DFT (r2SCAN) predicts that Pt2Pd6Mg in P42/mnm has an orbital-resolved DOS at EF for Pd 4d (eV⁻¹ per Pd atom) of 1.06 and an orbital-resolved DOS at EF for Pt 5d (eV⁻¹ per Pt atom) of 1.34.
DFT (r2SCAN) predicts that InAu2AgSr in I-4m2 has an orbital-resolved DOS at EF for Sr 4d (eV⁻¹ per Sr atom) of 0.32, an orbital-resolved DOS at EF for Ag 4d (eV⁻¹ per Ag atom) of 0.037, an orbital-resolved DOS at EF for Au 5d (eV⁻¹ per Au atom) of 0.064, an orbital-resolved DOS at EF for In 5s (eV⁻¹ per In atom) of 0.091 and an orbital-resolved DOS at EF for In 5p (eV⁻¹ per In atom) of 0.57.
r2SCAN+U gives CoAgLiCl6 in C2/c an orbital-resolved DOS at EF for Ag 4d (eV⁻¹ per Ag atom) of 0.46, an orbital-resolved DOS at EF for Co 3d (eV⁻¹ per Co atom) of 0.27 and an orbital-resolved DOS at EF for Cl 3p (eV⁻¹ per Cl atom) of 0.41.
DFT (r2SCAN) predicts that Zr2PtSi2 in C2/m has an orbital-resolved DOS at EF for Zr 4d (eV⁻¹ per Zr atom) of 0.80, an orbital-resolved DOS at EF for Pt 5d (eV⁻¹ per Pt atom) of 0.23 and an orbital-resolved DOS at EF for Si 3p (eV⁻¹ per Si atom) of 0.14.
DFT (r2SCAN) predicts that Ni8CoSc3 in R3m has an orbital-resolved DOS at EF for Sc 3d (eV⁻¹ per Sc atom) of 0.41, an orbital-resolved DOS at EF for Co 3d (eV⁻¹ per Co atom) of 0.57 and an orbital-resolved DOS at EF for Ni 3d (eV⁻¹ per Ni atom) of 0.68.
DFT (r2SCAN) predicts that Zn6Ir11B6 in Pmmm has an orbital-resolved DOS at EF for Ir 5d (eV⁻¹ per Ir atom) of 0.27, an orbital-resolved DOS at EF for Zn 3d (eV⁻¹ per Zn atom) of 0.008 and an orbital-resolved DOS at EF for B 2p (eV⁻¹ per B atom) of 0.054.
r2SCAN+U predicts that Cu3GeF8 in C222 has an orbital-resolved DOS at EF for Cu 3d (eV⁻¹ per Cu atom) of 1.44, an orbital-resolved DOS at EF for Ge 4s (eV⁻¹ per Ge atom) of 0.005, an orbital-resolved DOS at EF for Ge 4p (eV⁻¹ per Ge atom) of 0.003 and an orbital-resolved DOS at EF for F 2p (eV⁻¹ per F atom) of 0.11.
DFT (r2SCAN) gives Cu2Ni3 in R-3m an orbital-resolved DOS at EF for Ni 3d (eV⁻¹ per Ni atom) of 0.87 and an orbital-resolved DOS at EF for Cu 3d (eV⁻¹ per Cu atom) of 0.11.
DFT (r2SCAN) predicts that NiBiSe in P213 has an orbital-resolved DOS at EF for Bi 6s (eV⁻¹ per Bi atom) of 0.060, an orbital-resolved DOS at EF for Bi 6p (eV⁻¹ per Bi atom) of 0.21, an orbital-resolved DOS at EF for Ni 3d (eV⁻¹ per Ni atom) of 0.79 and an orbital-resolved DOS at EF for Se 4p (eV⁻¹ per Se atom) of 0.36.
DFT (r2SCAN) gives Nb2P in Pnma an orbital-resolved DOS at EF for Nb 4d (eV⁻¹ per Nb atom) of 0.67 and an orbital-resolved DOS at EF for P 3p (eV⁻¹ per P atom) of 0.089.
DFT (r2SCAN) gives Ni2Y2LaB2N3 in I4/mmm an orbital-resolved DOS at EF for La 5d (eV⁻¹ per La atom) of 0.20, an orbital-resolved DOS at EF for La 4f (eV⁻¹ per La atom) of 0.038, an orbital-resolved DOS at EF for Y 4d (eV⁻¹ per Y atom) of 0.40, an orbital-resolved DOS at EF for Ni 3d (eV⁻¹ per Ni atom) of 0.44, an orbital-resolved DOS at EF for B 2p (eV⁻¹ per B atom) of 0.23 and an orbital-resolved DOS at EF for N 2p (eV⁻¹ per N atom) of 0.099.
DFT (r2SCAN) predicts that CaRh2PdC in P4/mmm has an orbital-resolved DOS at EF for Ca 3d (eV⁻¹ per Ca atom) of 0.064, an orbital-resolved DOS at EF for Rh 4d (eV⁻¹ per Rh atom) of 0.14, an orbital-resolved DOS at EF for Pd 4d (eV⁻¹ per Pd atom) of 0.17 and an orbital-resolved DOS at EF for C 2p (eV⁻¹ per C atom) of 0.18.
DFT (r2SCAN) predicts that AlMn2Y in Pmc21 has an orbital-resolved DOS at EF for Y 4d (eV⁻¹ per Y atom) of 0.28, an orbital-resolved DOS at EF for Mn 3d (eV⁻¹ per Mn atom) of 0.29 and an orbital-resolved DOS at EF for Al 3p (eV⁻¹ per Al atom) of 0.17.
DFT (r2SCAN) gives Sn2Au4MgSr in R-3m an orbital-resolved DOS at EF for Sr 4d (eV⁻¹ per Sr atom) of 0.41, an orbital-resolved DOS at EF for Au 5d (eV⁻¹ per Au atom) of 0.068, an orbital-resolved DOS at EF for Sn 5s (eV⁻¹ per Sn atom) of 0.059 and an orbital-resolved DOS at EF for Sn 5p (eV⁻¹ per Sn atom) of 0.48.
DFT (r2SCAN) predicts that ordered Ta0.2Nb0.8C in Immm has an orbital-resolved DOS at EF for Ta 5d (eV⁻¹ per Ta atom) of 0.39, an orbital-resolved DOS at EF for Nb 4d (eV⁻¹ per Nb atom) of 0.53 and an orbital-resolved DOS at EF for C 2p (eV⁻¹ per C atom) of 0.16.
r2SCAN+rVV10 gives BiEu2Ba2AsO in I4mm an orbital-resolved DOS at EF for Ba 5d (eV⁻¹ per Ba atom) of 0.044, an orbital-resolved DOS at EF for Eu 5d (eV⁻¹ per Eu atom) of 0.029, an orbital-resolved DOS at EF for Eu 4f (eV⁻¹ per Eu atom) of 0.31, an orbital-resolved DOS at EF for Bi 6s (eV⁻¹ per Bi atom) of 0.00, an orbital-resolved DOS at EF for Bi 6p (eV⁻¹ per Bi atom) of 0.006 and an orbital-resolved DOS at EF for As 4s (eV⁻¹ per As atom) of 0.00.
r2SCAN+rVV10 predicts that FeCe3Tl3Se8 in R-3m has an orbital-resolved DOS at EF for Tl 6s (eV⁻¹ per Tl atom) of 0.003, an orbital-resolved DOS at EF for Tl 6p (eV⁻¹ per Tl atom) of 0.005, an orbital-resolved DOS at EF for Ce 5d (eV⁻¹ per Ce atom) of 0.009, an orbital-resolved DOS at EF for Ce 4f (eV⁻¹ per Ce atom) of 4.63, an orbital-resolved DOS at EF for Fe 3d (eV⁻¹ per Fe atom) of 0.005 and an orbital-resolved DOS at EF for Se 4p (eV⁻¹ per Se atom) of 0.006.
DFT (r2SCAN) predicts that Al3Ru2Mg in P4/mmm has an orbital-resolved DOS at EF for Ru 4d (eV⁻¹ per Ru atom) of 0.30 and an orbital-resolved DOS at EF for Al 3p (eV⁻¹ per Al atom) of 0.15.
DFT (r2SCAN) gives Rh2Hf2Y in I4/mmm an orbital-resolved DOS at EF for Y 4d (eV⁻¹ per Y atom) of 1.28, an orbital-resolved DOS at EF for Hf 5d (eV⁻¹ per Hf atom) of 1.06 and an orbital-resolved DOS at EF for Rh 4d (eV⁻¹ per Rh atom) of 0.25.
DFT (r2SCAN) gives Zn4CuFe4 in I4/mmm an orbital-resolved DOS at EF for Fe 3d (eV⁻¹ per Fe atom) of 0.58, an orbital-resolved DOS at EF for Cu 3d (eV⁻¹ per Cu atom) of 0.084 and an orbital-resolved DOS at EF for Zn 3d (eV⁻¹ per Zn atom) of 0.010.
r2SCAN+rVV10 predicts that VNiSe4 in Cm has an orbital-resolved DOS at EF for Ni 3d (eV⁻¹ per Ni atom) of 0.22, an orbital-resolved DOS at EF for V 3d (eV⁻¹ per V atom) of 0.79 and an orbital-resolved DOS at EF for Se 4p (eV⁻¹ per Se atom) of 0.31.
DFT (r2SCAN) gives PdNi2Sc5 in I4/mcm an orbital-resolved DOS at EF for Sc 3d (eV⁻¹ per Sc atom) of 1.00, an orbital-resolved DOS at EF for Ni 3d (eV⁻¹ per Ni atom) of 0.23 and an orbital-resolved DOS at EF for Pd 4d (eV⁻¹ per Pd atom) of 0.14.
DFT (r2SCAN) gives SnAu7Sr2 in P-4m2 an orbital-resolved DOS at EF for Sr 4d (eV⁻¹ per Sr atom) of 0.25, an orbital-resolved DOS at EF for Au 5d (eV⁻¹ per Au atom) of 0.070, an orbital-resolved DOS at EF for Sn 5s (eV⁻¹ per Sn atom) of 0.049 and an orbital-resolved DOS at EF for Sn 5p (eV⁻¹ per Sn atom) of 0.53.
DFT (r2SCAN) predicts that orthorhombic MnP in Pnma has an orbital-resolved DOS at EF for Mn 3d (eV⁻¹ per Mn atom) of 0.74 and an orbital-resolved DOS at EF for P 3p (eV⁻¹ per P atom) of 0.13.
r2SCAN+rVV10 predicts that GaCa2SbP in P21/m has an orbital-resolved DOS at EF for Ca 3d (eV⁻¹ per Ca atom) of 0.28, an orbital-resolved DOS at EF for Ga 4s (eV⁻¹ per Ga atom) of 0.088, an orbital-resolved DOS at EF for Ga 4p (eV⁻¹ per Ga atom) of 0.52, an orbital-resolved DOS at EF for Sb 5s (eV⁻¹ per Sb atom) of 0.020, an orbital-resolved DOS at EF for Sb 5p (eV⁻¹ per Sb atom) of 0.38 and an orbital-resolved DOS at EF for P 3p (eV⁻¹ per P atom) of 0.19.
r2SCAN+rVV10 predicts that RbNiUSe3 in Cmcm has an orbital-resolved DOS at EF for Ni 3d (eV⁻¹ per Ni atom) of 0.59, an orbital-resolved DOS at EF for U 6d (eV⁻¹ per U atom) of 0.10, an orbital-resolved DOS at EF for U 5f (eV⁻¹ per U atom) of 1.03 and an orbital-resolved DOS at EF for Se 4p (eV⁻¹ per Se atom) of 0.075.
DFT (r2SCAN) predicts that Ir2Ga5 in C2/c has an orbital-resolved DOS at EF for Ir 5d (eV⁻¹ per Ir atom) of 0.17, an orbital-resolved DOS at EF for Ga 4s (eV⁻¹ per Ga atom) of 0.031 and an orbital-resolved DOS at EF for Ga 4p (eV⁻¹ per Ga atom) of 0.10.
DFT (r2SCAN) predicts that NbInBiO6 in P42nm has an orbital-resolved DOS at EF for Bi 6s (eV⁻¹ per Bi atom) of 0.36, an orbital-resolved DOS at EF for Bi 6p (eV⁻¹ per Bi atom) of 0.028, an orbital-resolved DOS at EF for In 5s (eV⁻¹ per In atom) of 0.010, an orbital-resolved DOS at EF for In 5p (eV⁻¹ per In atom) of 0.014, an orbital-resolved DOS at EF for Nb 4d (eV⁻¹ per Nb atom) of 0.18 and an orbital-resolved DOS at EF for O 2p (eV⁻¹ per O atom) of 0.15.
r2SCAN+rVV10 predicts that GaAuTe4 in C2/m has an orbital-resolved DOS at EF for Au 5d (eV⁻¹ per Au atom) of 0.093, an orbital-resolved DOS at EF for Ga 4s (eV⁻¹ per Ga atom) of 0.033, an orbital-resolved DOS at EF for Ga 4p (eV⁻¹ per Ga atom) of 0.069, an orbital-resolved DOS at EF for Te 5s (eV⁻¹ per Te atom) of 0.015 and an orbital-resolved DOS at EF for Te 5p (eV⁻¹ per Te atom) of 0.43.
DFT (r2SCAN) gives Sn4PtRh3La2 in P-4m2 an orbital-resolved DOS at EF for La 5d (eV⁻¹ per La atom) of 0.82, an orbital-resolved DOS at EF for La 4f (eV⁻¹ per La atom) of 0.093, an orbital-resolved DOS at EF for Rh 4d (eV⁻¹ per Rh atom) of 0.77, an orbital-resolved DOS at EF for Pt 5d (eV⁻¹ per Pt atom) of 0.59, an orbital-resolved DOS at EF for Sn 5s (eV⁻¹ per Sn atom) of 0.050 and an orbital-resolved DOS at EF for Sn 5p (eV⁻¹ per Sn atom) of 0.47.
DFT (r2SCAN) gives Ta2NiAs in Amm2 an orbital-resolved DOS at EF for Ta 5d (eV⁻¹ per Ta atom) of 0.57, an orbital-resolved DOS at EF for Ni 3d (eV⁻¹ per Ni atom) of 0.41, an orbital-resolved DOS at EF for As 4s (eV⁻¹ per As atom) of 0.008 and an orbital-resolved DOS at EF for As 4p (eV⁻¹ per As atom) of 0.062.
DFT (r2SCAN) predicts that Ga4Pd4Ba in I4/m has an orbital-resolved DOS at EF for Ba 5d (eV⁻¹ per Ba atom) of 0.38, an orbital-resolved DOS at EF for Pd 4d (eV⁻¹ per Pd atom) of 0.18, an orbital-resolved DOS at EF for Ga 4s (eV⁻¹ per Ga atom) of 0.056 and an orbital-resolved DOS at EF for Ga 4p (eV⁻¹ per Ga atom) of 0.29.